| compound | space group | case | method | remark | result |
|---|---|---|---|---|---|
| triclinic zinc molybdate | - | negative charge carriers (e⁻) | r²SCAN with spin–orbit coupling | The electrons are so heavy that they may hop rather than move in bands, which the calculation assumes | thermoelectric power at 600 K and a carrier density of 1e+18 cm⁻³ -732 uV/K; thermoelectric power at 600 K and a carrier density of 1e+19 cm⁻³ -534 uV/K; thermoelectric power at 600 K and a carrier density of 1e+20 cm⁻³ -336 uV/K; thermoelectric power at 600 K and a carrier density of 1e+21 cm⁻³ -138 uV/K |
| CdAlSbSe | R3m, no. 160 | - | r²SCAN+rVV10 | without LO-TO splitting | highest phonon wavenumber at q = 0 (without LO–TO splitting) 344 cm^-1 |
| Cu2HgGeSeS3 | Cm, no. 8 | at T = 300 K | r²SCAN | - | third- to second-order force ratio F3/F2 in percent at classical thermal displacements 23; percentage share of four-phonon interactions in the scattering of heat-conducting phonons 24; percent of lattice heat conduction due to interband phonon tunneling 7 |
| LiNbO3-type PbZnO3 | R3c, no. 161 | at T = 600 K | r²SCAN | - | phonon frequency below which 50% of the heat is carried 48 cm^-1; phonon frequency below which 90% of the heat is carried 183 cm^-1 |